DFT results

| Formula | Space group | System | Method | Remark | Result |
|---|---|---|---|---|---|
| 4H-SiC | - | Si_C-O_i associate, most stable geometry for each charge state | HSE | not checked against measurements | relaxation volume ΔV_rel of the +2 charge state, Fermi energy at the valence band edge 16.8 Å^3; relaxation volume of the defect with charge +2, electron chemical potential at the CBM 17.5 Å^3; gradient of formation energy against tensile biaxial strain, (001) plane, charge +2, p-type limit (E_F at VBM) -394 meV/%; rate of change of the formation energy with uniaxial-stress tensile strain along [100], q = +2, Fermi energy at the valence band edge, lowest value over orientations -270 meV/%; maximum strain derivative of the defect formation energy over orientations, uniaxial tension along [100], charge state +2, Fermi level at the VBM 46 meV/% |
| corundum (Al2O3) | - | Ge_Al-Mg_Al associate, most stable geometry for each charge state | HSEsol | not checked against measurements | relaxation volume ΔV_rel of the +1 charge state, Fermi energy at the valence band edge 6.3 Å^3; relaxation volume of the defect with charge +1, electron chemical potential at the CBM 14.3 Å^3 |
| monoclinic HfO2 | P21/c, no. 14 | Ba_Hf-H_i associate, most stable geometry for each charge state | r²SCAN | not checked against measurements | relaxation volume ΔV_rel of the -3 charge state, Fermi energy at the valence band edge 24.5 Å^3; relaxation volume of the defect with charge -3, electron chemical potential at the CBM 21.9 Å^3; gradient of formation energy against tensile biaxial strain, (001) plane, charge -3, p-type limit (E_F at VBM) -370 meV/%; formation energy change per unit tensile strain under [100] uniaxial stress, q = -3, E_F at the valence band maximum -209 meV/% |